With PBEsol on r2SCAN+rVV10 geometries, we obtain for anatase TiO2 co-doped with 1 Sc and 1 P on Ti sites per 16 formula units (most stable of the configurations tested, unstressed, P1 space group, axes in the ideal anatase setting with a ≤ b) (remark: this method missed its lab check) an electronic contribution to the permittivity along a of 6.57, a clamped-ion permittivity along the b axis of 6.07 and a high-frequency relative permittivity parallel to the c axis of 5.67.